DFT results

HISS+SOC predicts that Ag3Sb (space group Pmmn) (+0.75% biaxial strain in the (010) plane) has a density of states within about 0.2 eV of the Fermi level of 0.110 states/eV per atom, an energy relative to the unstrained cell of 0.707 meV/atom and a mean in-plane stress, positive in tension of 0.751 GPa.
HISS gives NbMo2 (space group Cmmm) a density of states within about 0.2 eV of the Fermi level of 0.403 states/eV per atom.
HSE06 predicts that AgCu2I4 (space group P-42m) (+2.4% biaxial strain in the (001) plane) (remark: doubtful: the k-mesh, or the interpolation on it, may be too coarse) has a density of states within about 0.2 eV of the Fermi level of 0.810 states/eV per atom.
HSE06 predicts that Ga4N3As (space group P3m1) (uniaxially strained by +3% along [1-100]) has a density of states within about 0.2 eV of the Fermi level of 0.049 states/eV per atom, an energy relative to the unstrained cell of 7.788 meV/atom and a uniaxial stress, positive in tension of 5.952 GPa.
rSCAN gives Ti2WSi6 (space group C222) a density of states within about 0.2 eV of the Fermi level of 0.261 states/eV per atom.
HSE06 predicts that CuTa2Sb3 (space group P-4m2) has a density of states within about 0.2 eV of the Fermi level of 0.454 states/eV per atom, a shear modulus (Hill average) of 77.52 GPa, a Young's modulus (Hill average) of 196.2 GPa, an elastic constant C11 of 191.0 GPa, an elastic constant C12 of 116.0 GPa and an elastic constant C13 of 95.16 GPa.
r²SCAN gives PtAl4Ge (space group P4/mmm) a density of states within about 0.2 eV of the Fermi level of 0.202 states/eV per atom, a Drude plasma energy (mean over directions) of 4.176 eV, a Drude plasma energy (in the basal plane) of 4.250 eV, a Drude plasma energy (along c) of 4.023 eV, a resistivity times mean free path, ρλ (mean over directions) of 25.05 10⁻¹⁶ Ω m² and a resistivity times mean free path, ρλ (in the basal plane) of 24.21 10⁻¹⁶ Ω m².
HISS gives NbGe2 (space group I4/mmm) a density of states within about 0.2 eV of the Fermi level of 0.234 states/eV per atom and a mean Fermi velocity of 9.072 10⁵ m/s.